Calculated properties

AuBiTe (No. 198)
functional: DFT (PBEsol)
electronic density of states near the Fermi level (within about 0.4 eV): 0.407 states/eV per atom
modulus of rigidity (Hill average): 13.95 GPa
aggregate Young's modulus Y (VRH): 39.31 GPa
elastic tensor component C11: 88.48 GPa
elastic tensor component C12: 63.37 GPa
elastic tensor component C44: 14.97 GPa

L12 Cu3Pd, molybdenum replacing palladium, 1 in 8
functional: r2SCAN+SOC
electronic density of states near the Fermi level (within about 0.4 eV): 0.472 states/eV per atom

Hf3Se3Te5Zr (No. 156)
functional: rev-vdW-DF2
electronic density of states near the Fermi level (within about 0.4 eV): 0.201 states/eV per atom

Nb2MnSi2 (P4/mbm), Al substituting for Si, 1 in 12
functional: DFT (PBEsol)
remark: not the ground state
electronic density of states near the Fermi level (within about 0.4 eV): 0.560 states/eV per atom
spin polarisation in the vicinity of the Fermi level: -6.81 %
total magnetization of the cell: 14.42 μ_B
maximum site-projected spin moment: 2.453 μ_B

AuMgSb (No. 119), under -2% of biaxial strain in the (001) plane
functional: r2SCAN+D3(BJ)
electronic density of states near the Fermi level (within about 0.4 eV): 0.144 states/eV per atom

Hf3ZrBi2P2 (P3m1), Sb substituting for Bi (next to 6 Hf), 12.5% Sb
functional: DFT (r2SCAN)
electronic density of states near the Fermi level (within about 0.4 eV): 0.289 states/eV per atom

Ag2Ir4Rh (No. 63)
functional: BEEF-vdW
electronic density of states near the Fermi level (within about 0.4 eV): 1.078 states/eV per atom

Fe6Ga2N (No. 123), manganese replacing iron (12-fold site), 1 in 24
functional: DFT (r2SCAN)
electronic density of states near the Fermi level (within about 0.4 eV): 0.580 states/eV per atom
spin polarisation in the vicinity of the Fermi level: -48.53 %
total magnetization of the cell: 60.53 μ_B
maximum site-projected spin moment: 3.338 μ_B

BRh6Sn4 (No. 194)
functional: DFT (r2SCAN)
electronic density of states near the Fermi level (within about 0.4 eV): 0.255 states/eV per atom

NbRu3Si2 (P4/mmm), neutral Ru-on-Si antisite, 24-atom cell
functional: DFT (PBEsol)
remark: doubtful
electronic density of states near the Fermi level (within about 0.4 eV): 0.614 states/eV per atom

HfSn4Ti6 (No. 166), neutral titanium on the hafnium site, 44-atom cell
functional: DFT (r2SCAN)
electronic density of states near the Fermi level (within about 0.4 eV): 0.964 states/eV per atom

As4Au4C8TaZr15 (No. 156)
functional: HISS
electronic density of states near the Fermi level (within about 0.4 eV): 0.386 states/eV per atom

InMgPt2 (No. 123), zinc replacing indium, 1 in 8
functional: hybrid DFT (HSE06)
electronic density of states near the Fermi level (within about 0.4 eV): 0.211 states/eV per atom

CdO8Sn7 (No. 99), antimony replacing tin (site 1 of 7), 1 in 14
functional: HISS
electronic density of states near the Fermi level (within about 0.4 eV): 0.106 states/eV per atom

fluorite-type Al2Au, zirconium replacing aluminum, 1 in 32
functional: hybrid DFT (HSE06)
remark: doubtful
electronic density of states near the Fermi level (within about 0.4 eV): 0.286 states/eV per atom

La3NTeSe (P21/m)
functional: DFT (r2SCAN)
electronic density of states near the Fermi level (within about 0.4 eV): 0.456 states/eV per atom

BaGe3Mg4 (No. 123), neutral barium self-interstitial, 32-atom cell
functional: optB86b-vdW
electronic density of states near the Fermi level (within about 0.4 eV): 0.211 states/eV per atom

Mo3S7SnTe (No. 156)
functional: HISS
electronic density of states near the Fermi level (within about 0.4 eV): 0.052 states/eV per atom

NbRu6Ta2Ti3 (No. 164), neutral tantalum on the ruthenium site (next to 4 Ta and 4 Ti), 36-atom cell
functional: rev-vdW-DF2
electronic density of states near the Fermi level (within about 0.4 eV): 0.875 states/eV per atom

Bi2PY3 (No. 164), neutral yttrium vacancy defect (next to 3 Bi and 3 P), 24-atom cell
functional: DFT (PBEsol)
electronic density of states near the Fermi level (within about 0.4 eV): 0.389 states/eV per atom

As3Ca2Mg5N2 (No. 139), neutral magnesium vacancy defect (site 2 of 2), 24-atom cell
functional: DFT (r2SCAN)
electronic density of states near the Fermi level (within about 0.4 eV): 0.637 states/eV per atom

AuCu2Mg (No. 123), neutral magnesium vacancy defect, 32-atom cell
functional: hybrid DFT (HSE06)
electronic density of states near the Fermi level (within about 0.4 eV): 0.251 states/eV per atom

CCuY (No. 131)
functional: vdW-DF
electronic density of states near the Fermi level (within about 0.4 eV): 0.338 states/eV per atom

Ca2Pd6Sb (No. 12), gold replacing palladium (10-fold site), 1 in 24
functional: rMS-RPBEl
electronic density of states near the Fermi level (within about 0.4 eV): 0.459 states/eV per atom

Ge4La3Pt4 (No. 71), neutral lanthanum self-interstitial, 33-atom cell
functional: DFT (PBEsol)
electronic density of states near the Fermi level (within about 0.4 eV): 0.602 states/eV per atom

Al2CuMnPt2Ti2 (No. 115), germanium replacing aluminum, 1 in 8
functional: DFT (PBEsol)
electronic density of states near the Fermi level (within about 0.4 eV): 0.644 states/eV per atom

Ba2FeBiO6 (I4/mmm), neutral H interstitial, 30-atom cell
functional: DFT (PBEsol)
remark: not the ground state
electronic density of states near the Fermi level (within about 0.4 eV): 0.358 states/eV per atom
spin polarisation in the vicinity of the Fermi level: -76.03 %
total magnetization of the cell: 8.016 μ_B
maximum site-projected spin moment: 2.225 μ_B

PdPtRhSn (No. 47), neutral palladium on the platinum site, 32-atom cell
functional: DFT (PBEsol)
electronic density of states near the Fermi level (within about 0.4 eV): 0.779 states/eV per atom

NbSe2 (No. 194), palladium replacing niobium (site 2 of 2), 1 in 16
functional: GFN1-xTB (tight binding)
remark: doubtful: it relaxed to a cell whose proportions differ from the given one's by over 8%
electronic density of states near the Fermi level (within about 0.4 eV): 0.920 states/eV per atom

C3Ge7Si4 (No. 8), nitrogen replacing carbon (site 1 of 3), 1 in 9
functional: GFN1-xTB (tight binding)
electronic density of states near the Fermi level (within about 0.4 eV): 0.137 states/eV per atom

PdRuZr4 (No. 123), neutral ruthenium vacancy defect, 24-atom cell
functional: optB88-vdW
electronic density of states near the Fermi level (within about 0.4 eV): 0.804 states/eV per atom

MoS8TiV2 (No. 25), cadmium replacing vanadium (site 2 of 2), 1 in 4
functional: r2SCAN+rVV10
electronic density of states near the Fermi level (within about 0.4 eV): 0.423 states/eV per atom
spin polarisation in the vicinity of the Fermi level: 43.38 %
total magnetization of the cell: 5.231 μ_B
maximum site-projected spin moment: 0.996 μ_B